Simulation summary

When a neutral missing Nb atom (V_Nb) (site 3 of 6) in orthorhombic Nb₁₄PtSn (#65) (32-atom simulation cell, with respect to the elemental phases) is calculated with PET-OMat-S (machine-learned potential), the formation energy is 3.52 eV.
When neutral interstitial Ag (Agᵢ) in trigonal AgCuF₆ (#149) (24-atom simulation cell, with respect to the elemental phases) is calculated with N12 (remark: doubtful: it includes the strain energy of another functional's geometry), the formation energy is -1.03 eV.
We ran PBEsol on neutral antisite In on the Al sublattice (In_Al) in orthorhombic In₃AlP₂Sb₂ (#42) (32-atom simulation cell, with respect to the elemental phases) and found that its formation energy is 0.45 eV.
We ran r2SCAN on a neutral missing Se atom (V_Se) (next to 2 Bi, 3 In and 1 La) in monoclinic LaIn₂BiSe₄ (#10) (32-atom simulation cell, with respect to the elemental phases) and found that its formation energy is 2.16 eV.
When a neutral missing Pt atom (V_Pt) (next to 12 Pt) in cubic Pt₇Ag (#225) (supercell of 32 atoms, under silver-rich conditions) is calculated with HSE06 (remark: doubtful: it includes the strain energy of another functional's geometry), the formation energy is 1.47 eV.
When a neutral Pb interstitial in Pb2SeTe (Pmmn) (32-atom cell, from the pure elements) is calculated with r2SCAN+rVV10+SOC (remark: doubtful: it includes the strain energy of another functional's geometry), the formation energy is 1.55 eV.
When a neutral Ba vacancy (next to 3 Pd) in Ba8Pd3Cu (R-3m) (24-atom cell, from the pure elements) is calculated with r2SCAN, the formation energy is 2.06 eV.
We ran PBEsol+D3(BJ) on neutral antisite Se on the Sb sublattice (Se_Sb) (next to 1 Se and 5 Te) in a sheet of BiSbTe₂Se (20-atom simulation cell, with respect to the elemental phases) (remark: doubtful: it includes the strain energy of another functional's geometry) and found that its formation energy is 1.39 eV.